Computed values

According to RPBE//r²SCAN+rVV10, the reaction O-SiH3* + H2O + H2O → O-SiH2(OH)* + H2 + H2O (co-reactant's ligand exchange; following O-H* + SiH3(NiPr2) → O-SiH3* + HNiPr2; the grafted Si is bonded to one O of the surface) on hydroxylated (101) surface of α-cristobalite SiO$_2$, 4.9 OH nm⁻², all single silanols (surface supercell of 1.63 nm²) (remark: r2SCAN+rVV10 missed its lab check on barriers; a higher saddle may lie on the way) has a transition-state energy relative to the adsorbed state of 1.40 eV, a transition state energy with respect to the isolated reactants of 0.74 eV and a ΔE‡_rev (adsorbed products) of 1.86 eV. According to RPBE//r²SCAN+rVV10, the etch step (*Si)(*SiH)2SiH + H2O(g) + H2O(g) → (*Si)(*SiH)2Si(OH) + H2(g) + H2O(g) (H2O replacing H, with a second H2O as the proton's relay) on Si(110) surface with each topmost Si atom bonded to one H atom (in-plane cell area of 1.25 nm²) (remark: r2SCAN+rVV10 missed its lab check on barriers) has an intrinsic activation barrier (referenced to the adsorbed reactants) of 1.77 eV, a barrier height relative to the separated reactants of 1.67 eV and a ΔE‡_rev (adsorbed products → TS) of 2.08 eV.